Calculated properties

Formula & Symmetry & Case & Functional & net magnetization [μ_B/atom] \\
\hline
MoVS2TeSe & #156 & periodic 2/2 multilayer & LAK & 0.16 \\
FeI2 & - & free-standing 2D crystal, two stacked monolayers, same orientation, iodine above deeper-lying iodine & r2SCAN meta-GGA & 1.33 \\
Fe2CoPt3Ni2 & #25 & - & DFT (PBE) & 1.30 \\
AlVSe4 & #10 & - & DFT-LDA & 0.00 \\
Pb2MnSe2Te & P3m1 & - & HSE06 hybrid DFT & 0.83 \\
CoCuAl & P3m1 & - & DFT (PBEsol) & 0.36 \\
FeCo2CSn & #123 & - & r2SCAN meta-GGA & 0.66 \\
Sc2TaNbRu2Fe2 & Pma2 & 2 + 2 superlattice & DFT-LDA & 0.00 \\